DFT results

## rhombohedral Ga2In3KO8 in R-3m
HSE results
computed VBM–CBM gap: 3.14 eV

## Bi3AsS6 in P21/m
HSE06+D3 results
computed VBM–CBM gap: 1.08 eV